LaCuZnAs2 [P3m1] | r2SCAN meta-GGA | E_form: -0.8 eV/atom
WBaO4 [P21/m] | r2SCAN meta-GGA | E_form: -2.8 eV/atom; vs measured: WBaO4 (I41/a): formation enthalpy = -402 kcal/mol (298 K)
VTi2Sr3O9 [C2/m] | r²SCAN+U | E_form: -3.3 eV/atom
ZrCa2S4 [Pbam] | r2SCAN meta-GGA | E_form: -2.2 eV/atom
Cd2HgS3 [Cmc21] | r²SCAN+rVV10 | E_form: -0.6 eV/atom
IrLi6KO6 [R-3m] | r2SCAN meta-GGA | E_form: -1.8 eV/atom
Al2SrS4 [Cccm] | r2SCAN meta-GGA | E_form: -1.7 eV/atom
Ba2CoTeO6 [Fm-3m] | r²SCAN+U | E_form: -2.2 eV/atom
NdKSiS4 [P21] | r²SCAN+rVV10 | E_form: -1.7 eV/atom
UScBiO6 [P-31c] | r2SCAN meta-GGA | E_form: -2.9 eV/atom
AlSr3HO4 [I4/mcm] | r2SCAN meta-GGA | E_form: -2.8 eV/atom
Sr7H12Br2 [P-6] | r2SCAN meta-GGA | E_form: -0.9 eV/atom
BaCu2Se2 [I4/mmm] | r2SCAN meta-GGA | E_form: -1.0 eV/atom
LiSr2Fe2N3 [C2/c] | r2SCAN meta-GGA | E_form: -0.7 eV/atom
RuScSr2O6 [Fm-3m] | r2SCAN meta-GGA | E_form: -2.8 eV/atom
BaTeF6 [Fdd2] | r2SCAN meta-GGA | E_form: -3.0 eV/atom
MoBa2O5 [Pna21] | r2SCAN meta-GGA | E_form: -2.8 eV/atom
Mg2TeO5 [C2/c] | r2SCAN meta-GGA | E_form: -2.1 eV/atom
Al2CS [I-42d] | r2SCAN meta-GGA | E_form: -0.7 eV/atom
Nd2TeS2 [P-3m1] | r²SCAN+rVV10 | E_form: -2.2 eV/atom
Ta4Li2O11 [R-3c] | r2SCAN meta-GGA | E_form: -3.0 eV/atom
WBa4N4Cl2 [P21/m] | r²SCAN+rVV10 | E_form: -1.7 eV/atom
NbAg3Se2S2 [Cmm2] | r²SCAN+rVV10 | E_form: -0.5 eV/atom
Ho2O2S [P-3m1] | r2SCAN meta-GGA | E_form: -3.6 eV/atom